Calculated properties

indium at the Σ5 (310)[001] symmetric tilt grain boundary in bcc molybdenum, one impurity atom per 0.78 nm² / DFT (r2SCAN) (remark: this method missed its lab check) / min E_seg vs. substitutional solute in bulk Mo (E_seg < 0: segregation favored) -0.61 eV